Computed values

monoclinic HfO$_{2}$ (P2$_{1}$/c), vanadium-on-Hf substitution, net spin moment: 1 μB for charge 0, 2 μB for charge -1 / HISS (remark: the host also self-traps holes; from an extrapolated curve; such barriers missed their lab check, and real ones can be far lower) / classical hole trapping barrier from configuration-coordinate potential energy curves, defect charge -1 before capture: 0.52 eV